amorphous HfSiO4 network, reaction Hf-O + CH3OH → Hf-OCH3 + H-O of one molecule with one Hf-O bond, at one 1.98 Å bond picked for a low transition state, with the attacked Hf bonded to 6 O, and the leaving O to 1 Si and 1 Hf at an angle of 142° to the bond, with the molecule beside it, before it reacts; r2SCAN+rVV10 (remark: a learned potential made the glass; other bonds change too); Bader charge on the attacked Hf atom: 2.68 e; Bader charge on the leaving O atom: -1.49 e; net atomic charge of the molecule's O from Bader analysis: -1.24 e; Bader charge on the transferred H atom: 0.66 e